Al3Sc (Pm-3m), 0.2 at.% excess Sc by r²SCAN + transition-state theory with r²SCAN vibrations (remark: this method missed its lab check on diffusion in compounds; a lower path may exist) -> diffusion activation energy Q of Sc for net transport, not tracer diffusion, at 300 °C 1.94 eV, log10 D_Sc (cm²/s) at 100 °C, net transport, not tracer -30.5, log10 D_Sc (cm²/s) at 300 °C, net transport, not tracer -21.4, log10 D_Sc (cm²/s) at 400 °C, net transport, not tracer -18.8, pre-exponential factor of the net-transport (not tracer) diffusion coefficient of Sc 5e-05 cm²/s, activation volume for net-transport (non-tracer) diffusion of Sc 0.95 atomic volumes